Computed values

| crystal | system | functional | remark | result |
|---|---|---|---|---|
| H at an interstitial site in amorphous In-Ga-Zn oxide (In:Ga:Zn = 2:3:1 at. ratio) | sample #4, 174 atoms | DFT-r2SCAN | a learned potential made the glass; not checked against measurements | E_mean over all O sites − E_min (lowest found), charge state +1 0.98 eV; spread (standard deviation) of the site energies over all O sites, charge state +1 0.38 eV |
| interstitial H in amorphous In-Ga-Zn oxide (In:Ga:Zn = 1:1:2) | 162-atom sample no. 2 | DFT-r2SCAN | a learned potential made the glass; not checked against measurements | E_mean over all O sites − E_min (lowest found), charge state +1 0.59 eV; spread (standard deviation) of the site energies over all O sites, charge state +1 0.35 eV |
| an O vacancy in amorphous In-Ga-Zn oxide (In:Ga:Zn = 2:1:3) | 162-atom sample no. 2 | DFT-r2SCAN | a learned potential made the glass; not checked against measurements | all-O-site mean energy relative to the global minimum found, q = +2, each site only locally optimized 1.56 eV; σ(E) across all O sites, charge state +2, local relaxation only 0.73 eV |
| V_O defect in amorphous InGaZnO4 generated with a cooling rate of 3 K/ps | sample #6, 168 atoms | DFT-r2SCAN | a learned potential made the glass; not checked against measurements | all-O-site mean energy relative to the global minimum found, q = +2, each site only locally optimized 1.63 eV; σ(E) across all O sites, charge state +2, local relaxation only 0.62 eV |
| H_i defect in amorphous Ga-Zn oxide, cation ratio Ga:Zn = 5:1 | sample #4, 174 atoms | DFT-r2SCAN | a learned potential made the glass; not checked against measurements | E_mean over all O sites − E_min (lowest found), charge state +1 1.09 eV; spread (standard deviation) of the site energies over all O sites, charge state +1 0.36 eV |
| H at an interstitial site in amorphous In-Ga-Zn oxide (In:Ga:Zn = 4:2:3 at. ratio) | sample #6, 168 atoms | DFT-r2SCAN | a learned potential made the glass; not checked against measurements | E_mean over all O sites − E_min (lowest found), charge state +1 0.82 eV; spread (standard deviation) of the site energies over all O sites, charge state +1 0.35 eV |
| H at an interstitial site in amorphous In-Ga-Zn oxide (In:Ga:Zn = 1:2:1 at. ratio) | sample #7, 171 atoms | DFT-r2SCAN | a learned potential made the glass; not checked against measurements | E_mean over all O sites − E_min (lowest found), charge state +1 0.71 eV; spread (standard deviation) of the site energies over all O sites, charge state +1 0.34 eV |
| V_O defect in amorphous In-Zn oxide, In/Zn = 1/1 | sample #3, 162 atoms | DFT-r2SCAN | a learned potential made the glass; not checked against measurements | all-O-site mean energy relative to the global minimum found, q = +2, each site only locally optimized 1.20 eV; σ(E) across all O sites, charge state +2, local relaxation only 0.66 eV |